DFT results

With DFT (LDA), we obtain for triclinic C12H12N2Te2 [No. 2] a calculated band-gap energy of 1.3 eV.